Calculated properties

PBEsol with spin–orbit coupling + Landauer transport run on bcc W(110) / D023 Al3Zr(114) junction, bottom-to-top order, 16:2 surface-cell match, maximum strain 1.6%, 15° twist between close-packed rows of successive crystals (remark: the same calculation in r2SCAN missed its lab check on sharp joins of pure metals; an idealized interface) finished: specific resistance = 2.67 fΩ m², mean electron reflection probability (incident from the lower W) = 71.0 %, mean electron reflection probability (incident from the upper Al3Zr) = 44.0 %, Landauer conductance per area = 0.2155 ×10¹⁵ S/m²
RPBE-D3//r2SCAN+rVV10 run on SiMe3(NMe2) adsorbed on bare rutile SnO2(110), coverage 0.78 per nm², reacted: its Si on 1 O, rearranged, and in the adsorbate 1 Si-C bond opened and 1 C-N bond formed (remark: not checked against measurements; electrons probably enter the slab's conduction band, so it's sensitive to the cell and method; depends on the slab's thickness; other products may be lower) finished: reactive adsorption energy from the gas (negative if exothermic) = -2.62 eV
HSE06 on r2SCAN geometries run on amorphous InGaZnO4 cooled from the melt at 270 K/ps, O atom (bonded to 2 Ga and 1 Zn; 3.94 Å from the defect) at an O vacancy holding one H (charge +1; as H on metal; the missing O was bonded to 2 In, 1 Ga and 1 Zn; nearest metals Ga at 1.8 Å, In at 2.2 Å, In at 2.3 Å, Zn at 2.4 Å and In at 3.6 Å) (remark: such values missed their lab check; a learned potential made the glass) finished: quadrupole coupling C_Q of ¹⁷O = 5.94 MHz
rev-vdW-DF2 run on MoCl2 adsorbed on Mo(111) (remark: some starts fell apart, so it may be short-lived) finished: net Bader charge on the adsorbate = -0.78 e, work function change on adsorption (one adsorbate per 1.2 nm²) = 0.42 eV, highest harmonic wavenumber of the adsorbate = 288 cm-1
r2SCAN+rVV10 + harmonic transition-state theory run on V_O near the interface of amorphous HfO2 deposited on monolayer MoS2, 6.1 Å into the amorphous HfO2 from interface 1, total charge +1, reaction: H in the O vacancy → the vacancy + H on a nearby anion (remark: one path at one site in one model; only H's modes are counted, with one too many at the saddle; no tunnelling; not checked against measurements) finished: kinetic isotope effect on the forward rate, hydrogen over deuterium (at 125 °C) = 1.1, kinetic isotope effect on the forward rate, hydrogen over deuterium (at 400 °C) = 1.0, kinetic isotope effect on the reverse rate, hydrogen over deuterium (at 125 °C) = 2.7, kinetic isotope effect on the reverse rate, hydrogen over deuterium (at 400 °C) = 1.7
r2SCAN on r2SCAN+rVV10 geometries run on Ru(0001) slab with an ordered (2×2) overlayer of O adatoms in threefold hcp positions (¼ monolayer), C atom (in C9H9O3Ru; bonded to 2 H, C and Ru; C-C 1.43 Å, C-Ru 2.23 Å) of the adsorbed product of the step Ru(dmbd)(CO)3 → C9H9O3Ru* + H* (Ru(dmbd)(CO)3 dissociates at a C-H bond of one of the diene's methyls; dmbd = 2,3-dimethylbutadiene), adsorption density 0.99 nm⁻² (remark: the product may have lower forms) finished: Bader charge of C (ground state) = -0.11 e, Bader charge of C (with the core hole, counting its charge) = -1.20 e, adsorbate's gain of Bader electrons with the core hole (which overstates the charge transfer) = 0.81
scalar-relativistic ωB97M-V run on Co–Pt pair (neutral atoms, isolated), collision treated classically, repulsive wall only, lowest state found, as a function of relative translational energy (remark: not checked against measurements) finished: momentum-transfer cross section (at 100 eV) = 4.19 Å², momentum-transfer cross section (at 300 eV) = 2.73 Å², momentum-transfer cross section (at 1000 eV) = 1.59 Å², momentum-transfer cross section (at 3000 eV) = 0.897 Å²
r2SCAN-D4/SMD//B3LYP-D4 run on aqueous reaction with reactants H2O2 and Si(SiH3)3(SiH2OH) and products H2O and Si(SiH3)3(OSiH2OH), in pure water, 1 M undissociated molecules, continuum solvation only (remark: checked against only a few measurements) finished: Gibbs energy of reaction at 25 °C = -486.6 kJ/mol
rev-vdW-DF2//r2SCAN+rVV10 run on initially unpassivated rhodium (111) surface with hydrogen adsorbed to an areal density of 5.4 atoms/nm², reaction H(g) → H(surface), surface area of 0.75 nm² per cell (remark: r2SCAN+rVV10 missed its lab check; its electronic state is in doubt; r2SCAN+rVV10's magnetism here may be an artefact) finished: mean reaction energy (from zero up to this coverage) = -2.95 eV
optB88-vdW//rev-vdW-DF2 run on the reaction CH3CH* → CH3* + CH* on Al-terminated Al3Ta(110) (remark: not checked against measurements) finished: reaction energy (each species adsorbed separately) = 0.17 eV
RPBE//rev-vdW-DF2 run on Magnéli phase V5O9 (remark: open d shells are described poorly without a U; only collinear orders in a small cell were searched) finished: net magnetic moment per formula unit = 7 μB, largest atomic moment = 1.50 μB
r2SCAN ΔSCF on r2SCAN+rVV10 geometries run on clean TiN(100), C atom (bonded to 2 H, C and Ru; one of 2 alike) of intact adsorbed tricarbonyl(2,3-dimethylbutadiene)ruthenium, adsorption density 0.86 nm⁻² (remark: its lab check passed, but had no case like this; the hole is probably overscreened in this small cell; a charge-transfer final state, so the main line may lie higher) finished: core-level C 1s binding energy (from the Fermi level, calibrated to one measured line) = 284.40 eV
r2SCAN ΔSCF run on alpha-quartz SiO2 [P3221], S on O's site next to interstitial H, charge +1, atom: S with 1 H at 1.37 Å, 2 Si at 2.17 to 2.19 Å and 1 O at 2.80 Å, part of the defect (remark: such values missed their lab check, which had only other elements) finished: core-level S 2p binding-energy shift (relative to S on O's site at charge 0) = 3.00 eV, initial-state part of the S 2p shift (relative to S on O's site at charge 0) = 2.96 eV, final-state (screening) part of the S 2p shift (relative to S on O's site at charge 0) = 0.04 eV
r2SCAN meta-GGA run on amorphous phase of In-Ga-Zn-O with 3:1:2 cation stoichiometry, O atom (bonded to 3 In and 1 Zn; 3.56 Å from the defect) at interstitial H (charge -1; as a hydroxyl; nearest metals In at 2.6 Å, In at 2.6 Å, Ga at 2.7 Å, Zn at 2.8 Å and In at 3.1 Å) (remark: not checked against measurements; a learned potential made the glass; it may ionize in a larger cell; metals trap two of the electrons, and in HSE06 such forms are almost never as stable as charge +1; without the cell's charged background, about 0.2 eV higher per unit of positive charge; with the core hole its sign may differ) finished: initial-state O 1s binding-energy shift (relative to its element's mean in the defect-free film) = 0.30 eV, initial-state O 1s binding-energy shift (relative to the same atom without the defect) = 0.01 eV
HISS run on an O vacancy near the interface of Al2O3 on 4H-SiC(0001), 4.3 Å into the amorphous Al2O3 from interface 2, the C face, (000-1), of 4H-SiC against Al2O3, at a site bonded to 3 Al, Fermi level at the VBM of 4H-SiC, against O2 molecules (remark: one site in one model; not checked against measurements) finished: formation energy (charge +1) = 4.09 eV, formation energy (charge 0) = 5.98 eV
transition-state theory on HSE06-D3(BJ)//r2SCAN+rVV10 run on otherwise H-passivated Ge(110) surface, reaction PH2C(CH3)3(g) → PHC(CH3)3* + H* (dissociative adsorption) at two bonded surface atoms (bare Ge and bare Ge), A = 1.36 nm² per surface cell (remark: r2SCAN+rVV10 missed its lab check on barriers) finished: log10 of the rate constant of crossing the barrier in s⁻¹ (from the adsorbed state, 300 °C) = 3.9, log10 of the rate constant of crossing the barrier in s⁻¹ (from the adsorbed state, 400 °C) = 5.2, log10 of the rate constant of crossing the barrier in s⁻¹ (from the adsorbed state, 500 °C) = 6.3
scalar-relativistic ωB97M-V run on Ar–Zr pair (neutral atoms, isolated), lowest electronic state found, relative to the separated-atom limit (remark: not checked against measurements) finished: interaction energy (2 Å apart) = 3.149 eV, interaction energy (2.2 Å apart) = 1.495 eV, interaction energy (2.4 Å apart) = 0.726 eV, interaction energy (2.6 Å apart) = 0.400 eV, interaction energy (2.8 Å apart) = 0.258 eV, interaction energy (3 Å apart) = 0.184 eV
HSE06 hybrid DFT run on Si, Ca interstitial defect (Ca_i), M_tot = 0 μ_B at q = +2, M_tot = 1 μ_B at q = +1 (remark: such values missed their lab check) finished: relaxation energy (charge +2, from the geometry of charge +1) = 0.02 eV, Huang Rhys factor (charge +2, from the geometry of charge +1) = 0.73, effective phonon energy (charge +2, along the +2/+1 configuration coordinate) = 31 meV, relaxation energy (charge +1, from the geometry of charge +2) = 0.02 eV, Huang Rhys factor (charge +1, from the geometry of charge +2) = 0.66, effective phonon energy (charge +1, along the +2/+1 configuration coordinate) = 29 meV
HSE06 hybrid DFT run on polar orthorhombic (Pca21) HfO2 with Te on 12.5% of the cation sites, stress-free, one quasi-random Hf28Te4O64 cell, single domain, axis 1 the long one and 3 along the polarization as counted from fluorite (remark: not checked against measurements) finished: piezoelectric constant e31 = -1.59 C/m², piezoelectric constant e32 = -0.95 C/m², piezoelectric constant e15 = -0.61 C/m², piezoelectric constant e24 = 0.58 C/m²
a collision-limit estimate on ωB97M(2)//PBE0-D3(BJ) run on gas-phase reaction P(SMe)3 → P(SMe)2 + SMe (remark: not checked against measurements) finished: log10 of an upper bound on the high-pressure rate constant in s⁻¹ (200 °C) = -9.5, log10 of an upper bound on the high-pressure rate constant in s⁻¹ (300 °C) = -4.5, log10 of an upper bound on the high-pressure rate constant in s⁻¹ (400 °C) = -1.0
rev-vdW-DF2 run on the reaction SiHCl* → SiCl* + H* on Co/Si-terminated CoSi2(110) (remark: not checked against measurements) finished: reaction energy (each species adsorbed separately) = -0.46 eV
r2SCAN meta-GGA run on D513 Ni2Al3(11-20) / 4 atomic planes of hcp Ru(0001) / D513 Ni2Al3(11-20) junction, bottom/middle/top, surface cell ratio 2:11:2, ε_max = 3%, in-plane rotation of close-packed rows between adjacent crystals 2° (lower interface), 2° (upper interface) (remark: an idealized interface) finished: interlayer spacing (between the Ru and the upper Ni2Al3) = 2.17 Å, shortest Ru-Al distance (between the Ru and the upper Ni2Al3) = 2.52 Å, shortest Ru-Ni distance (between the Ru and the upper Ni2Al3) = 2.49 Å
LAK on r2SCAN geometries run on amorphous In-Ga-Zn oxide (In:Ga:Zn = 3:1:1), O atom (bonded to 2 In and 2 Zn; 2.67 Å from the defect) at an O vacancy (charge 0; the missing O was bonded to 2 In and 1 Zn; nearest metals In at 1.7 Å, Zn at 1.8 Å, In at 1.9 Å, In at 3.3 Å and Zn at 3.3 Å) (remark: such values missed their lab check; a learned potential made the glass; it may ionize in a larger cell; includes a lasting rearrangement of the glass) finished: quadrupole coupling C_Q of ¹⁷O = -2.36 MHz
PBE0-D3(BJ)//ωB97X-D3(BJ) run on gas-phase dissociative ionization e⁻ + SnCpCl3 → SnCl3⁺ + Cp + 2 e⁻ (remark: not checked against measurements) finished: thermochemical threshold energy at 0 K = 10.83 eV